| crystal | functional | shortest distance across [Å] | interface dipole [eV] |
|---|---|---|---|
| Au (100) [Fm$\bar{3}$m] on LaYO$_3$ (100) [Pnma] | r2SCAN+rVV10 | 2.28 | 1.36 |